Computed values

one-shot HSE06 on r²SCAN+rVV10 orbitals and geometries gives an unsupported 6-cation-layer (100) slab cleaved from ferroelectric o-Hf0.5Zr0.5O2 (Pca21) (polar axis c, Hf and Zr in alternate planes, 1×2 cell, bare, doped with 1 Y for Hf and 1 interstitial H per 51 Å² cell, dopants in the outermost cation layer at the face with the lower vacuum level before doping) (remark: the same calculation in r2SCAN+rVV10 missed its lab check; the doped film is only metastable; the doped film is only metastable with the dopants in the middle) a ΔE_seg of Y from the middle of the slab (favorable if < 0) of -1.650 eV per Y.
PBEsol on r²SCAN+rVV10 geometries gives a freestanding HfO2 membrane with (001) faces and 6 cation layers, derived from the monoclinic P21/c polymorph (2×1 lateral cell (53 Å²), no adsorbates, 1 substitutional Y at Hf sites and 1 H_i, dopants in the subsurface cation layer) (remark: the same calculation in r2SCAN+rVV10 missed its lab check; includes a move of the H to the surface) a ΔE_seg of Y from the middle of the slab (favorable if < 0) of -1.012 eV per Y.
LDA on r²SCAN+rVV10 geometries predicts that a freestanding ZrO2 membrane with (-111) faces and 6 cation layers, derived from the monoclinic P21/c polymorph (each face with 2 H2O taken up, 2 Y-for-Zr substitution plus 1 O vacancy per 44 Å² cell, dopants at the surface) (remark: the same calculation in r2SCAN+rVV10 missed its lab check) has a ΔE_seg of Y from the middle of the slab (favorable if < 0) of -0.829 eV per Y.
PBEsol on r²SCAN+rVV10 geometries gives a substrate-free ultrathin film of anatase-type TiO2 (parent space group I41/amd, (101) orientation, 6 cation layers) (bare 2×1 supercell of 39 Å² with 2 Y substituting for Ti and 1 O vacancy, dopants in cation layer 2 from the surface) (remark: the same calculation in r2SCAN+rVV10 missed its lab check) a ΔE_seg of Y from the middle of the slab (favorable if < 0) of -0.172 eV per Y.